Computed values

PBE gives a two-dimensional (2D) nanosheet of FeSe (iron monoselenide) (remark: doubtful) a work function of 4.40 eV.
HSE06@PBE gives CsPbBr₃ (caesium lead bromide) in #62 a computed band gap of 3.56 eV.
revPBE predicts that LiCoPO₄ (lithium cobalt(II) phosphate) in #148 (remark: doubtful: it includes the strain energy of another functional's geometry) has an energy of formation of -1.72 eV/atom.
PET-OMat-S (machine-learned potential) gives GaAl5P3As3 in P3m1 (-1% biaxial strain in the (0001) plane) an energy relative to the unstrained cell of 2.319 meV/atom and a mean in-plane stress, positive in tension of -1.702 GPa.